Simulation summary

| crystal | space group | system | theory | electronic density of states near the Fermi level (within about 0.2 eV) [states/eV per atom] | mean carrier speed at the Fermi energy [10⁵ m/s] |
|---|---|---|---|---|---|
| orthorhombic PdCuAuIn | Pmmm, orthorhombic | under 1.5 GPa | SCAN+rVV10 | 0.363 | 7.763 |